First-principles data

Task: estimate the HSE06 result for Nb_Mo in cubic V2MoCr (space group Fm-3m) (1 in every 8 substituted).
Answer: density of electronic states g(E) within roughly 0.4 eV on either side of the Fermi level 0.795 states/eV per atom

Task: estimate the r2SCAN result for Sb_Ge (next to 2 Ge and 2 Sn) in monoclinic Sn5Ge5Si2 (space group Pm) (1 in every 10 substituted).
Answer: density of electronic states g(E) within roughly 0.4 eV on either side of the Fermi level 0.173 states/eV per atom

Q: What does HSE06 give for a neutral Ga vacancy (site 1 of 3) in HfFe6Ga6 (space group Immm) (26-atom cell)?
A: The density of electronic states g(E) within roughly 0.4 eV on either side of the Fermi level is 0.326 states/eV per atom, the spin polarisation near the Fermi level is -11.14 %, the total magnetic moment per cell is 29.67 μB and the maximum local spin moment is 2.903 μB.

Q: What does r2SCAN give for neutral V_Mg in hexagonal Mg3Sc3Rh2 (space group P-62m) (24-atom supercell)?
A: The density of electronic states g(E) within roughly 0.4 eV on either side of the Fermi level is 0.667 states/eV per atom.

Q: What does r2SCAN give for Cr_Ti in orthorhombic TiIrSi (space group Pnma) (1 in every 8 substituted)?
A: The density of electronic states g(E) within roughly 0.4 eV on either side of the Fermi level is 0.537 states/eV per atom, the spin polarisation near the Fermi level is -8.94 %, the total magnetic moment per cell is 1.04 μB and the maximum local spin moment is 3.103 μB.

Q: What does r²SCAN+rVV10 give for a neutral S vacancy (site 3 of 4) in ZrMoS4 (space group P-3m1) (48-atom cell)?
A: The density of electronic states g(E) within roughly 0.4 eV on either side of the Fermi level is 0.304 states/eV per atom.

Task: estimate the PBEsol result for a neutral O interstitial in Zr5N2 (space group P-1) (28-atom cell).
Answer: density of electronic states g(E) within roughly 0.4 eV on either side of the Fermi level 0.672 states/eV per atom

Q: What does r2SCAN give for a neutral Au vacancy (site 1 of 4) in Au4In3Sb3 (space group P3m1) (30-atom cell)?
A: The density of electronic states g(E) within roughly 0.4 eV on either side of the Fermi level is 0.355 states/eV per atom.

Task: estimate the LDA result for Pd_Cu in cubic TiCu2 (space group Fd-3m) (1 in every 16 substituted).
Answer: density of electronic states g(E) within roughly 0.4 eV on either side of the Fermi level 1.186 states/eV per atom, spin polarisation near the Fermi level 31.91 %, total magnetic moment per cell 11.8 μB and maximum local spin moment 1.201 μB

Q: What does LDA give for cubic MoMnFeGa (space group F-43m)?
A: The density of electronic states g(E) within roughly 0.4 eV on either side of the Fermi level is 0.644 states/eV per atom.

Task: estimate the HSE12s result for neutral V_Se (site 5 of 5) in trigonal Hf2TaSSe5 (space group P3m1) (36-atom supercell).
Answer: density of electronic states g(E) within roughly 0.4 eV on either side of the Fermi level 0.294 states/eV per atom

Task: estimate the LDA result for cubic Ni7Sn (space group Fm-3m).
Answer: density of electronic states g(E) within roughly 0.4 eV on either side of the Fermi level 1.460 states/eV per atom, spin polarisation near the Fermi level -26.87 % and maximum local spin moment 0.442 μB

Q: What does HSE06 give for Cd substituting for In in Zr4InGe (space group P4/mcc) (25% Cd)?
A: The density of electronic states g(E) within roughly 0.4 eV on either side of the Fermi level is 0.673 states/eV per atom.

Task: estimate the WC result for Pt_Al (site 2 of 2) in D022 TaAl3 (1 in every 27 substituted).
Answer: density of electronic states g(E) within roughly 0.4 eV on either side of the Fermi level 0.279 states/eV per atom

Task: estimate the PBEsol result for rhombohedral SrLa3Rh8 (space group R3m).
Answer: density of electronic states g(E) within roughly 0.4 eV on either side of the Fermi level 0.823 states/eV per atom

Q: What does BLYP give for Hf4Bi5Sb3 (space group Fmm2) (remark: doubtful)?
A: The density of electronic states g(E) within roughly 0.4 eV on either side of the Fermi level is 0.366 states/eV per atom.